formula  symmetry  theory  ΔH_f [eV atom⁻¹]  experiment
monoclinic HfZrTiNi2Pd2As4  Pm  r2SCAN  -0.82  -
orthorhombic LaZn2Al  Cmcm  r2SCAN  -0.43  -
monoclinic Mg2Ni3Al9  C2/c  r2SCAN  -0.34  -
tetragonal SrPdCuAs2  I-4m2  r2SCAN  -0.72  -
tetragonal Zr2MnCu  P4/mmm  r2SCAN  -0.08  -
monoclinic YbTaH7  P2_1/m  r2SCAN  -0.35  -
GaTaCl6  R-3  r2SCAN+rVV10  -1.43  -
triclinic K6InBi3  P-1  r2SCAN+rVV10  -0.51  -
monoclinic Na3Mn2InSe6  C2/m  r2SCAN  -0.99  -
orthorhombic CsRbPdBr4  Pmmm  r2SCAN+rVV10  -1.35  -
Cs3PO4  Pnma  r2SCAN  -2.35  formation enthalpy = -1909 kJ/mol (298 K)
orthorhombic TaV6Mo5  Cmmm  r2SCAN  -0.10  -
hexagonal Cu6InSn  P-6m2  r2SCAN  0.01  -
triclinic Fe7Nb(PO4)12  P1  r2SCAN+U  -1.99  -
orthorhombic NaRu2O4  Pnma  r2SCAN  -1.29  -
triclinic Ti2Se9  P-1  r2SCAN+rVV10  -0.69  -
tetragonal La8CuMn7O24  P4/mmm  r2SCAN+U  -2.89  -
monoclinic BaBe2MnF8  C2/m  r2SCAN+U  -3.56  -
tetragonal In8GaSn5  I-4  r2SCAN  0.11  -
rhombohedral Cu3Rh3S8  R-3m  r2SCAN  -0.46  -
monoclinic Cs2SrNb2O7  C2/m  r2SCAN  -2.84  -
monoclinic Mo2FeNi6  C2/m  r2SCAN  0.06  -
Ce2MnCoSb2O2  Pm  r2SCAN  -1.86  -
Sr2PdPt3Zn4  P-4m2  r2SCAN  -0.74  -